formula  case  functional  remark  result
Ru(0001)-p(2×2)-O (θ = 1/4, hcp sites)  Br atom (bonded to Ti, and to Ru of the surface) of intact adsorbed TiBr4, θ = 0.99 nm⁻²  PBEsol ΔSCF on r2SCAN+rVV10 geometries  its lab check passed, but had no case like this; partly dissociated, with a bond stretched by over 18%; at best metastable, as a reacted form is lower; a bond of the surface opens  core-level Br 3d5/2 binding energy (from the Fermi level, calibrated to one measured line) 68.81 eV
bare α-Al2O3 (0001) substrate  Br atom (bonded to Ti) of intact adsorbed TiBr4, θ = 0.73 nm⁻²  r2SCAN ΔSCF on r2SCAN+rVV10 geometries  its lab check passed, but had no case like this; partly dissociated, with a bond stretched by over 18%  core-level Br 3d5/2 binding energy (from the vacuum level of the adsorbate-free surface, calibrated to one measured line) 73.62 eV